Simulation summary

Q: What does r²SCAN+U give for CaNi(AsO4)(OH) [P212121] (at 300 K)?
A: The cutoff frequency for 50% of the phonon heat transport in 100 nm grains is 71 cm^-1 and the cutoff frequency for 90% of the phonon heat transport in 100 nm grains is 153 cm^-1.

Task: estimate the DFT-r2SCAN result for calcium hexafluoroplatinate [P-31c] (at 300 K).
Answer: cutoff frequency for 50% of the phonon heat transport in 100 nm grains 50 cm^-1 and cutoff frequency for 90% of the phonon heat transport in 100 nm grains 239 cm^-1